{"formula": "lithium zinc phosphide (110) [F4̄3m]/bismuth scandate (010) [Cc] interface", "xc": "r²SCAN+rVV10", "work of separation W_sep [J/m2]": 1.09, "d_min (film–substrate) [Å]": 1.81}
{"formula": "niobium arsenide (103) [I4₁md]/beryllium telluride (110) [F4̄3m] interface", "xc": "r²SCAN+rVV10", "remark": "this method failed a lab check: work of separation", "work of separation W_sep [J/m2]": 0.413}
{"formula": "alumina–AgIr interface", "xc": "r²SCAN with HSE06 band edges", "remark": "a learned potential made the glass; doubtful", "Schottky barrier Φ_p [eV]": 4.15}
{"formula": "interface of Ga₀.₇₅In₀.₂₅Sb with Al₀.₈₇₅In₀.₁₂₅Sb, strained to In₀.₂₅Al₀.₇₅Sb (001)", "xc": "HSE06 + SOC", "ΔE_c (Al0.875In0.125Sb relative to Ga0.75In0.25Sb) [eV]": 0.767, "ΔE_v (Ga0.75In0.25Sb relative to Al0.875In0.125Sb) [eV]": 0.396, "calculated band gap E_g of Ga0.75In0.25Sb [eV]": 0.244, "calculated band gap E_g of Al0.875In0.125Sb [eV]": 1.41}
{"formula": "aluminum(111) [Fm3̄m]/lithium cyanamide (101) [I4/mmm] interface", "xc": "r²SCAN+rVV10", "d_min (film–substrate) [Å]": 2.15, "interfacial dipole [eV]": 2.13}
{"formula": "hafnium oxide–IrLu interface", "xc": "DFT (r2SCAN)", "remark": "a learned potential made the glass", "work function of the metal surface exposed by separating the interface [eV]": 3.08, "ideal work of separation with unrelaxed surfaces [J/m2]": 3.49}
{"formula": "Ti3Cu on amorphous HfO2", "xc": "DFT (r2SCAN)", "remark": "a learned potential made the glass; this method failed a lab check: effective work function on HfO₂", "EWF [eV]": 3.54}
{"formula": "tantalum(110) [Im3̄m]/lanthanum aluminate (110) [Pm3̄m] interface", "xc": "r²SCAN+rVV10", "remark": "this method failed a lab check: work of separation", "work of separation W_sep [J/m2]": 2.22}
{"formula": "Immm CsS(101) on C2221 Y3TaO7(100)", "xc": "r²SCAN+rVV10", "work of separation W_sep [J/m2]": 0.895, "d_min (film–substrate) [Å]": 2.82, "interfacial dipole [eV]": -0.470}
{"formula": "Ag₂BaS₂(0001) [P3̄m1]/molybdenum diselenide (0001) [P6₃/mmc]", "xc": "r²SCAN+rVV10 with HSE06 band edges", "ΔE_v (Ag₂BaS₂ relative to MoSe₂) [eV]": 0.114, "ΔE_c (Ag₂BaS₂ relative to MoSe₂) [eV]": 0.699}
{"formula": "hafnium ditelluride (0001) [P3̄m1]/InGaAs₂(112) [P4̄m2] [zincblende (110)] interface", "xc": "r²SCAN+rVV10", "remark": "this method failed a lab check: work of separation", "work of separation W_sep [J/m2]": 0.249}
{"formula": "calcium pyroniobate (110) [Fd3̄m]/BiAlO₃(112̄0) [R3c] interface", "xc": "r²SCAN+rVV10", "d_min (film–substrate) [Å]": 1.95}
{"formula": "gold(111) [Fm3̄m]/arsenic pentoxide (110) [P2₁2₁2₁] interface, fit 2", "xc": "r²SCAN+rVV10", "remark": "this method failed a lab check: work of separation", "work of separation W_sep [J/m2]": 0.912}
{"formula": "molybdenum(110)/rock salt-structured calcium oxide (110) stack", "xc": "r²SCAN+rVV10", "remark": "this method failed a lab check: a work of adhesion's change between two substrates", "work of separation W_sep [J/m2]": 1.61, "interfacial work of adhesion (bounded above by 2γ of the metal) [J/m2]": 1.61, "Young contact angle θ_Y [degrees]": 121}
{"formula": "molybdenum ditelluride (0001) [P6₃/mmc]/calcium orthogermanate (101) [Pnma] interface", "xc": "r²SCAN+rVV10", "work of separation W_sep [J/m2]": 0.370, "d_min (film–substrate) [Å]": 3.08, "interfacial dipole [eV]": 0.566}
{"formula": "Si/Si0.5Ge0.5 on Si0.84375Ge0.15625(001)", "xc": "HSE06 + SOC", "ΔE_c (Si₀.₅Ge₀.₅ relative to Si) [eV]": 0.278, "ΔE_v (Si relative to Si₀.₅Ge₀.₅) [eV]": -0.446, "calculated band gap E_g of Si [eV]": 1.03, "calculated band gap E_g of Si₀.₅Ge₀.₅ [eV]": 0.858, "measured": "the interface of Si with Si0.5Ge0.5: conduction band offset = 30 meV (Si0.5Ge0.5's edge is the higher, film, strained, on unstrained Si (y = 0), error 60 meV, in situ x-ray photoemission), valence band offset = 360 meV (Si0.5Ge0.5's edge is the higher, film, strained, on unstrained Si (y = 0), error 60 meV, in situ x-ray photoemission)"}
{"formula": "tungsten carbide (101̄1) [P6̄m2]/Pd₃S(111) [Cmcm] interface", "xc": "r²SCAN+rVV10", "work of separation W_sep [J/m2]": 4.11, "d_min (film–substrate) [Å]": 2.05, "Φ(WC) − Φ(Pd₃S) [eV]": -0.552}
{"formula": "R-3m Sb2Te2Se(0001) on Fm-3m HfO2(111)", "xc": "r²SCAN+rVV10", "work of separation W_sep [J/m2]": 0.312, "d_min (film–substrate) [Å]": 3.30, "interfacial dipole [eV]": -0.105}
{"formula": "yttrium antimonide (100) [Fm3̄m]/tetraindium triselenide (010) [Pnnm] interface", "xc": "r²SCAN+rVV10", "remark": "this method failed a lab check: work of separation", "work of separation W_sep [J/m2]": 0.321}
{"formula": "Cr(110) on BaWO4(101) (scheelite structure)", "xc": "r²SCAN+rVV10", "remark": "this method failed a lab check: a work of adhesion's change between two substrates", "work of separation W_sep [J/m2]": 0.740, "interfacial work of adhesion (bounded above by 2γ of the metal) [J/m2]": 0.742, "Young contact angle θ_Y [degrees]": 140}
{"formula": "vanadium diboride (101̄1) [P6/mmm]/zinc sulfide (110) [F4̄3m]", "xc": "r²SCAN+rVV10 with HSE06 band edges", "remark": "this method failed a lab check: a barrier's change between two metals on one substrate", "Schottky barrier Φ_n [eV]": 0.933, "Schottky barrier Φ_p [eV]": 2.47}
{"formula": "silver aluminate (112̄0) [P6₃/mmc]/tin dioxide (100) [P4₂/mnm]", "xc": "r²SCAN+rVV10 with HSE06 band edges", "ΔE_v (AgAlO₂ relative to SnO₂) [eV]": 1.56, "ΔE_c (AgAlO₂ relative to SnO₂) [eV]": 1.59}
{"formula": "palladium monogermanide (011) [Pnma]/LaPb₃(111) [Pm3̄m] interface", "xc": "r²SCAN+rVV10", "work of separation W_sep [J/m2]": 1.51, "d_min (film–substrate) [Å]": 2.75, "Φ(PdGe) − Φ(LaPb₃) [eV]": 1.04}
{"formula": "Na on Ge(110)", "xc": "DFT (r2SCAN)", "interfacial energy σ [J/m2]": 0.0543}
{"formula": "interface of Mg₀.₆₈₇₅Cd₀.₃₁₂₅Se with Hg₀.₅₆₂₅Zn₀.₂₅Mg₀.₁₈₇₅S, strained to MgS₀.₃₁₂₅Se₀.₆₈₇₅ (001)", "xc": "HSE06 + SOC", "ΔE_c (Hg0.5625Zn0.25Mg0.1875S relative to Mg0.6875Cd0.3125Se) [eV]": -1.02, "ΔE_v (Mg0.6875Cd0.3125Se relative to Hg0.5625Zn0.25Mg0.1875S) [eV]": -0.187, "calculated band gap E_g of Mg0.6875Cd0.3125Se [eV]": 2.69, "calculated band gap E_g of Hg₀.₅₆₂₅Zn₀.₂₅Mg₀.₁₈₇₅S [eV]": 1.48}
{"formula": "P63/mmc Be(10-10) on I41/a CaMoO4(112)", "xc": "r²SCAN+rVV10", "remark": "this method failed a lab check: work of separation", "work of separation W_sep [J/m2]": 1.09}
{"formula": "zinc gallium telluride (001) [I4̄]/Cu₂CdSiTe₄(001) [I4̄2m] interface, fit 2", "xc": "r²SCAN+rVV10", "work of separation W_sep [J/m2]": 0.940, "d_min (film–substrate) [Å]": 2.55, "interfacial dipole [eV]": 0.796}
{"formula": "Pd₇Se₂(100) [P2₁/c]/ruthenium(0001) [P6₃/mmc] interface", "xc": "r²SCAN+rVV10", "work of separation W_sep [J/m2]": 3.56, "d_min (film–substrate) [Å]": 2.56, "Φ(Pd₇Se₂) − Φ(Ru) [eV]": -0.195}
{"formula": "indium arsenide (110) [F4̄3m]/aluminum arsenide (100) [F4̄3m] interface", "xc": "r²SCAN+rVV10", "work of separation W_sep [J/m2]": 1.07, "d_min (film–substrate) [Å]": 2.42, "interfacial dipole [eV]": -0.929}
{"formula": "Sr₀.₅Ta₀.₅O₁.₅N₀.₁₇ in contact with 4H-SiC", "xc": "r²SCAN with hybrid band edges", "remark": "a learned potential made the glass; this method failed a lab check: barrier for electrons", "ΔE_c (Sr₀.₅Ta₀.₅O₁.₅N₀.₁₇ relative to 4H-SiC) [eV]": -0.0190}
{"formula": "P4/mmm TlAlF4(001) on C2/c BiVO4(010)", "xc": "r²SCAN+rVV10 with HSE06 band edges", "ΔE_v (TlAlF₄ relative to BiVO₄) [eV]": 0.823, "ΔE_c (TlAlF₄ relative to BiVO₄) [eV]": 2.95}
{"formula": "orthorhombic Au₅Pd₆As", "sg": "Immm", "xc": "DFT (r2SCAN)", "volume per atom [Å3/atom]": 16.2}